Simulation summary

Compound & Space group & System & Theory & Remark & γ_surf [J m⁻²] \\
\hline
AgK4Cl5(1 0 0) surface & I4 & 14.3 Å thin film & PBEsol+D3(BJ) & doubtful: it includes the strain energy of another functional's geometry & 0.39 \\
KNa2P & Fm-3m & (110) surface, 7.6 Å film & LDA & doubtful: it includes the strain energy of another functional's geometry & 0.59 \\
Sn2Ge3Se2Te3(11-20) surface & R3m & 8.3 Å thin film & r2SCAN & - & 0.22 \\
In2Mg2Sr2Ba(11-20) surface & R-3m & 10.4 Å thin film & SG4 & doubtful: it includes the strain energy of another functional's geometry & 0.66 \\
La5Mg4Ca(1 1 0) surface & P4/mmm & 11.1 Å thin film & HISS & doubtful: it includes the strain energy of another functional's geometry & 0.81 \\
Y3RuGa3Ge2 & P-62m & (10-10) surface, 17.9 Å film & LDA & doubtful: it includes the strain energy of another functional's geometry & 1.40 \\
InAgTe2(0 1 0) surface & Pna2_1 & 9.1 Å thin film & MACE-MPA-0 (machine-learned potential) & - & 0.20 \\
Al2SrTe4(1 0 1) surface & P4/nbm & 7.7 Å thin film & PBEsol & - & 0.52 \\
Co5W(10-10) surface & P-62m & 11.3 Å thin film & MACE-MPA-0 (machine-learned potential) & - & 2.95 \\
ZrPdSn & Pnma & (100) surface, 13.0 Å film & HSE12s & doubtful: it includes the strain energy of another functional's geometry & 1.63 \\
double perovskite TiZnLa2O6(0 1 0) surface & - & 5.6 Å thin film & BEEF-vdW & doubtful: it includes the strain energy of another functional's geometry & 0.94 \\
HgSbTeI & Cm & (010) surface, 10.6 Å film & HSE06 & - & 0.26 \\
TiW2 & I4/mmm & (110) surface, 11.1 Å film & rev-vdW-DF2 & doubtful: it includes the strain energy of another functional's geometry & 2.94 \\
Zn2Ag5Ba(0 1 0) surface & Immm & 11.4 Å thin film & r2SCAN & - & 0.78 \\
GaIn4As2Sb3(1 0 0) surface & Imm2 & 8.9 Å thin film & r2SCAN & - & 0.44 \\
Pt2Si3(10-10) surface & P6_3/mmc & 10.1 Å thin film & LDA & doubtful: it includes the strain energy of another functional's geometry & 2.11 \\
Bi2AuRb2Cs3(10-10) surface & R-3m & 5.5 Å thin film & r²SCAN+D4 & - & 0.27 \\
ullmannite-type BiIrSe(0 0 1) surface & - & 12.6 Å thin film & r2SCAN & - & 0.98 \\
RbCsBr2F2(1 1 0) surface & I4mm & 11.8 Å thin film & r²SCAN+SOC & doubtful: it includes the strain energy of another functional's geometry & 0.11 \\
Y3AsS2(11-20) surface & P-3m1 & 9.8 Å thin film & r2SCAN & - & 1.25 \\
InHgCsCl6(11-20) surface & P312 & 13.5 Å thin film & r²SCAN+D3(BJ)+SOC & doubtful: it includes the strain energy of another functional's geometry & 0.18 \\
RhMg2(0 1 0) surface & Cmcm & 13.6 Å thin film & WC & doubtful: it includes the strain energy of another functional's geometry & 1.38 \\
AgYSi(1 0 0) surface & Pnma & 14.1 Å thin film & PBEsol & - & 1.61 \\
NiAgK2Br6(10-10) surface & R-3 & 4.2 Å thin film & PBEsol & - & 0.19 \\
Sr2AsCl(11-20) surface & R-3m & 4.5 Å thin film & r²SCAN+SOC & doubtful: it includes the strain energy of another functional's geometry & 0.63 \\
PtRhMnMg(1 1 0) surface & F-43m & 6.5 Å thin film & LDA & doubtful: it includes the strain energy of another functional's geometry & 1.97 \\
RbCaCl3 & P4/mbm & (100) surface, 11.0 Å film & LDA & doubtful: it includes the strain energy of another functional's geometry & 0.32 \\
NiFeY2Ge4(0 1 0) surface & Amm2 & 4.1 Å thin film & PBEsol & doubtful: the cells may differ in a second way, such as a distortion that only some of them made, so their differences needn't come from the stated change & 1.28 \\
Zn3LaCa2(1 0 1) surface & P4/mmm & 10.3 Å thin film & WC & doubtful: it includes the strain energy of another functional's geometry & 1.21 \\
IrSbP(0 1 0) surface & P2_1/c & 12.3 Å thin film & TM & doubtful: it includes the strain energy of another functional's geometry & 1.59 \\
PdMoHf4(1 1 0) surface & P4/mmm & 9.4 Å thin film & r2SCAN & - & 1.87 \\
WLi2O4(IV) & - & (1 0 0) facet, 9.8 Å thin film & r2SCAN & - & 0.40 \\